Simulation summary

HSE06 ΔSCF predicts that a Si atom (bonded to 1 H at 1.44 Å and 3 O at 1.61 to 1.64 Å; bonded to the added H; 2.6 Å into the amorphous SiO2 from the interface at the Si face (0001) of 4H-SiC) at an O vacancy with added 2 H (charge 0; 1.0 Å into the amorphous SiO2 from the interface at the Si face (0001) of 4H-SiC) in a stack of SiO2 on the polar faces of 4H-SiC (remark: atoms' shifts narrowly missed their lab check; one small model of the interface; the frozen core made Si's shifts 12% too large in test molecules) has a Si 2p chemical shift relative to the same atom in the absence of the defect of -0.85 eV.

r2SCAN ΔSCF on HSE06 geometries gives a Si atom (bonded to 4 O at 1.60 to 1.62 Å; bonded to the added O; 0.3 Å into the Si from the interface) at interstitial O (charge 0; 0.1 Å into the Si from the interface) in a stack of SiO2 on Si(001) under 1.5% biaxial compression (remark: atoms' shifts narrowly missed their lab check; one small model of the interface; the frozen core made Si's shifts 12% too large in test molecules) a Si 2p chemical shift relative to the same atom in the absence of the defect of 0.97 eV.